Calculated properties

half-Heusler RuSbZr; r2SCAN+SOC (remark: doubtful: it includes the strain energy of another functional's geometry); formation energy -0.67 eV/atom
tetragonal Au2BaInZn (space group I-4m2); DFT-PBEsol; formation energy -0.50 eV/atom
CaPtAs (space group P-6m2); OFR2 (remark: doubtful: it includes the strain energy of another functional's geometry); formation energy -1.04 eV/atom
monoclinic lanthanum diphosphide (space group Cc); DFT (LDA) (remark: doubtful: it includes the strain energy of another functional's geometry); formation energy -1.12 eV/atom
monoclinic Hf2Te6V (space group C2/m); rVV10; formation energy -0.57 eV/atom
rhombohedral AlCr3Se8Zn2 (space group R-3m); DFT-PBEsol; formation energy -0.62 eV/atom
monoclinic CsK3Li2Sb2 (space group Pm); DFT (r2SCAN); formation energy -0.61 eV/atom
orthorhombic Fe2NiTe2 (space group Ibam); BEEF-vdW (remark: doubtful: it includes the strain energy of another functional's geometry); formation energy -0.03 eV/atom
rhombohedral Al9CuRh5 (space group R3); PET-OMat-S (machine-learned potential); formation energy -0.76 eV/atom
monoclinic Fe10Si (space group C2/m); DFT-PBEsol; formation energy -0.13 eV/atom
hexagonal As2CuPdSr2 (space group P-6m2); r2SCAN-L (remark: doubtful: it includes the strain energy of another functional's geometry); formation energy -0.95 eV/atom
La2RhSn4 (space group Amm2); BEEF-vdW (remark: doubtful: it includes the strain energy of another functional's geometry); formation energy -0.68 eV/atom
hexagonal Ni5Sc (space group P6/mmm); SCAN (remark: doubtful: it includes the strain energy of another functional's geometry); formation energy -0.28 eV/atom
MgAgBi (space group F-43m); PET-OMat-S (machine-learned potential); formation energy -0.11 eV/atom
tetragonal CaCu4Ni2 (space group I4/mmm); PET-OMat-S (machine-learned potential); formation energy -0.06 eV/atom
rhombohedral CMn2Zn (space group R-3m); DFT-PBEsol; formation energy -0.09 eV/atom